{"formula": "C1 Nb1 Ru1 Zr1", "sg": "#186", "xc": "HSEsol+SOC", "near-Fermi-level density of states (DOS, window half-width ≈ 0.2 eV) [states/eV per atom]": 0.378}
{"formula": "NiIn6", "sg": "P4/mmm", "xc": "GGA-PBEsol", "near-Fermi-level density of states (DOS, window half-width ≈ 0.2 eV) [states/eV per atom]": 0.488, "elastic tensor component C11 [GPa]": 84.13, "elastic tensor component C12 [GPa]": 46.21, "elastic tensor component C13 [GPa]": 42.88, "elastic tensor component C33 [GPa]": 70.16, "elastic tensor component C44 [GPa]": -6.32}
{"formula": "Si3 Y2", "sg": "#44", "xc": "DFT-LDA", "near-Fermi-level density of states (DOS, window half-width ≈ 0.2 eV) [states/eV per atom]": 0.329}
{"formula": "Pt1 Ru1 Sc2", "sg": "#123", "xc": "GGA-PBEsol", "near-Fermi-level density of states (DOS, window half-width ≈ 0.2 eV) [states/eV per atom]": 0.255, "Voigt–Reuss–Hill shear modulus [GPa]": 70.40, "aggregate Young's modulus Y (VRH) [GPa]": 184.1, "elastic tensor component C11 [GPa]": 260.1, "elastic tensor component C12 [GPa]": 115.3, "elastic tensor component C13 [GPa]": 103.7}
{"formula": "Nb1 Ni1", "sg": "#123", "xc": "r2SCAN+SOC", "near-Fermi-level density of states (DOS, window half-width ≈ 0.2 eV) [states/eV per atom]": 0.883}
{"formula": "In1 Ta7", "sg": "#225", "xc": "r²SCAN", "remark": "doubtful: the average over energy may be far from the value at the Fermi level itself, and can even change the other way", "near-Fermi-level density of states (DOS, window half-width ≈ 0.2 eV) [states/eV per atom]": 1.096}
{"formula": "Au3 W1", "sg": "#194", "xc": "rev-vdW-DF2", "near-Fermi-level density of states (DOS, window half-width ≈ 0.2 eV) [states/eV per atom]": 0.907}
{"formula": "Al1 Pd2 Y1", "sg": "#194", "xc": "HSE03", "near-Fermi-level density of states (DOS, window half-width ≈ 0.2 eV) [states/eV per atom]": 0.483}
{"formula": "Al1 Co2 Ni1", "sg": "#123", "case": "pressurized to 12 GPa", "xc": "WC", "near-Fermi-level density of states (DOS, window half-width ≈ 0.2 eV) [states/eV per atom]": 1.156, "mean magnitude of the group velocity on the Fermi surface [10⁵ m/s]": 1.978, "spin polarization ratio near the Fermi energy [%]": -68.32, "max. atomic spin moment ms [μ_B]": 1.286}
{"formula": "bcc lithium", "case": "+2.4% [001] uniaxial strain, lateral dimensions fixed", "xc": "HISS", "near-Fermi-level density of states (DOS, window half-width ≈ 0.2 eV) [states/eV per atom]": 0.398, "mean magnitude of the group velocity on the Fermi surface [10⁵ m/s]": 10.35, "total energy per atom referenced to zero strain [meV/atom]": 0.345, "tension-positive uniaxial stress [GPa]": 0.299}
{"formula": "Au6 Ta1 V1", "sg": "#65", "xc": "HSE", "near-Fermi-level density of states (DOS, window half-width ≈ 0.2 eV) [states/eV per atom]": 0.263, "spin polarization ratio near the Fermi energy [%]": 32.73, "max. atomic spin moment ms [μ_B]": 2.683}
{"formula": "ordered MgGe0.5Sn0.5", "sg": "#139", "xc": "GGA-PBEsol", "near-Fermi-level density of states (DOS, window half-width ≈ 0.2 eV) [states/eV per atom]": 0.400, "mean magnitude of the group velocity on the Fermi surface [10⁵ m/s]": 11.47, "Voigt–Reuss–Hill shear modulus [GPa]": 11.84, "aggregate Young's modulus Y (VRH) [GPa]": 33.13, "elastic tensor component C11 [GPa]": 64.35, "elastic tensor component C12 [GPa]": 57.29}
{"formula": "Cu2 S4 V1", "sg": "#111", "case": "+2.4% equibiaxial strain in (001)", "xc": "HSE06+D3(BJ)", "near-Fermi-level density of states (DOS, window half-width ≈ 0.2 eV) [states/eV per atom]": 0.572, "total energy per atom referenced to zero strain [meV/atom]": 7.443, "⟨σ∥⟩ (tension positive) [GPa]": 2.585}
{"formula": "CuAl5", "sg": "P-1", "xc": "optB86b-vdW", "near-Fermi-level density of states (DOS, window half-width ≈ 0.2 eV) [states/eV per atom]": 0.347}
{"formula": "Cu4 Ni1", "sg": "#87", "case": "-2.4% equibiaxial strain in (001)", "xc": "DFT-LDA", "near-Fermi-level density of states (DOS, window half-width ≈ 0.2 eV) [states/eV per atom]": 0.418}
{"formula": "Ti2RhNi", "sg": "P4/mmm", "case": "on the lattice of Sc2RhNi", "xc": "DFT-LDA", "near-Fermi-level density of states (DOS, window half-width ≈ 0.2 eV) [states/eV per atom]": 1.562, "mean magnitude of the group velocity on the Fermi surface [10⁵ m/s]": 2.447}
{"formula": "AlB2-type tantalum diboride", "xc": "r²SCAN", "near-Fermi-level density of states (DOS, window half-width ≈ 0.2 eV) [states/eV per atom]": 0.334, "mean magnitude of the group velocity on the Fermi surface [10⁵ m/s]": 9.009}
{"formula": "Al1 Cu2 Pt1", "sg": "#216", "xc": "rSCAN", "near-Fermi-level density of states (DOS, window half-width ≈ 0.2 eV) [states/eV per atom]": 0.300, "mean magnitude of the group velocity on the Fermi surface [10⁵ m/s]": 10.75}
{"formula": "As1 Au1 Sr1", "sg": "#187", "case": "same cell size and shape as SrAuP", "xc": "HSE", "near-Fermi-level density of states (DOS, window half-width ≈ 0.2 eV) [states/eV per atom]": 0.201, "mean magnitude of the group velocity on the Fermi surface [10⁵ m/s]": 4.433}
{"formula": "La2Rh3Ge", "sg": "R-3m", "xc": "DFT-LDA", "near-Fermi-level density of states (DOS, window half-width ≈ 0.2 eV) [states/eV per atom]": 0.519}
{"formula": "La4 Se3 Sn1", "sg": "#139", "xc": "SG4", "near-Fermi-level density of states (DOS, window half-width ≈ 0.2 eV) [states/eV per atom]": 0.438}
{"formula": "Ni1 V5", "sg": "#10", "case": "+1.5% equibiaxial strain in (001)", "xc": "HSE", "near-Fermi-level density of states (DOS, window half-width ≈ 0.2 eV) [states/eV per atom]": 0.840, "total energy per atom referenced to zero strain [meV/atom]": 3.075, "⟨σ∥⟩ (tension positive) [GPa]": 2.237}
{"formula": "Ir2PdMg3", "sg": "Cmmm", "xc": "MS0", "near-Fermi-level density of states (DOS, window half-width ≈ 0.2 eV) [states/eV per atom]": 0.487}
{"formula": "As2 Co2 Zr1", "sg": "#139", "xc": "TPSS", "near-Fermi-level density of states (DOS, window half-width ≈ 0.2 eV) [states/eV per atom]": 0.418, "spin polarization ratio near the Fermi energy [%]": -13.58, "max. atomic spin moment ms [μ_B]": 0.618}
{"formula": "FeSi2", "sg": "P4/mmm", "case": "-2.4% biaxial strain in the (001) plane, other dimensions held", "xc": "r²SCAN", "near-Fermi-level density of states (DOS, window half-width ≈ 0.2 eV) [states/eV per atom]": 0.343, "mean magnitude of the group velocity on the Fermi surface [10⁵ m/s]": 2.873, "total energy per atom referenced to zero strain [meV/atom]": 21.38, "⟨σ∥⟩ (tension positive) [GPa]": -12.40}
{"formula": "ordered Ba0.5Sr0.25Ca0.25", "sg": "#216", "xc": "AM05+SOC", "near-Fermi-level density of states (DOS, window half-width ≈ 0.2 eV) [states/eV per atom]": 1.556}
{"formula": "Ir2 Pt1", "sg": "#164", "xc": "GGA-PBEsol", "near-Fermi-level density of states (DOS, window half-width ≈ 0.2 eV) [states/eV per atom]": 1.132, "mean magnitude of the group velocity on the Fermi surface [10⁵ m/s]": 4.883, "ħω_p (directional average) [eV]": 8.452, "ωp (basal plane) [eV]": 8.717, "intraband plasma energy for polarisation parallel to the c axis [eV]": 7.894, "product of resistivity and electron mean free path, averaged over directions [10⁻¹⁶ Ω m²]": 4.477}
{"formula": "CaPtAl", "sg": "P4/nmm", "xc": "DFT-LDA", "near-Fermi-level density of states (DOS, window half-width ≈ 0.2 eV) [states/eV per atom]": 0.517}
{"formula": "HfPb", "sg": "Cmcm", "xc": "GGA-PBEsol", "near-Fermi-level density of states (DOS, window half-width ≈ 0.2 eV) [states/eV per atom]": 0.617, "mean magnitude of the group velocity on the Fermi surface [10⁵ m/s]": 3.367}
{"formula": "CsCl-type TiRu", "case": "+6.75% shear deformation between [001] and [110]", "xc": "optB86b-vdW", "near-Fermi-level density of states (DOS, window half-width ≈ 0.2 eV) [states/eV per atom]": 0.264, "mean magnitude of the group velocity on the Fermi surface [10⁵ m/s]": 7.088, "total energy per atom referenced to zero strain [meV/atom]": 18.11, "shear stress τ [GPa]": 6.087}
{"formula": "Mo1 Pt3", "sg": "#221", "xc": "TM", "near-Fermi-level density of states (DOS, window half-width ≈ 0.2 eV) [states/eV per atom]": 0.894, "mean magnitude of the group velocity on the Fermi surface [10⁵ m/s]": 3.487, "spin polarization ratio near the Fermi energy [%]": 39.81, "max. atomic spin moment ms [μ_B]": 1.409}
{"formula": "Ni8 Pd1", "sg": "#139", "xc": "PBEsol+SOC", "near-Fermi-level density of states (DOS, window half-width ≈ 0.2 eV) [states/eV per atom]": 1.690, "max. atomic spin moment ms [μ_B]": 0.661, "maximum absolute m_orb over all atomic sites [μ_B]": 0.053}